Simulation summary

Task: estimate the r²SCAN result for the barium strontium oxide Ba3Sr4O7 (Immm, no. 71).
Answer: axial strain ε_a (%) at a volume strain of 1% 0.33, percent change in lattice parameter b per 1% change in volume 0.33 and percentage change in lattice constant c for a volume change of 1% 0.33

Task: estimate the r²SCAN result for CsKLi12Na2O16Si4 (I4/m, no. 87).
Answer: calculated E_gap 5.73 eV

Q: What does r²SCAN give for Pb4Zr3TiO12 (PZT 75/25) (Cm, no. 8) (remark: signs depend on the cell's orientation)?
A: The linear electrooptic coefficient r11 (ionic term) is 11.3 pm/V, the linear electrooptic coefficient r42 (ionic term) is -9.72 pm/V, the linear electrooptic coefficient r23 (ionic term) is -5.10 pm/V, the linear electrooptic coefficient r33 (ionic term) is -5.18 pm/V, the linear electrooptic coefficient r62 (ionic term) is 3.55 pm/V and the linear electrooptic coefficient r53 (ionic term) is 2.27 pm/V.

Task: estimate the r²SCAN result for Ag2S4SiZn (Pmn21, no. 31) (T/K = 300).
Answer: cubic-to-harmonic force ratio in percent at classical thermal displacements 21, percentage of the inverse lifetime of heat-carrying phonons due to four-phonon collisions 28 and wave-like tunneling share of κ_L in percent 14